SiGeCO6 [P2] was studied in MACE-MPA-0 (machine-learned potential) (remark: doubtful: the cell and its end members may not have kept one structure), where its mixing enthalpy with respect to C222 Si2GeO6 and C222 GeC2O6 equals -1.023 meV atom⁻¹.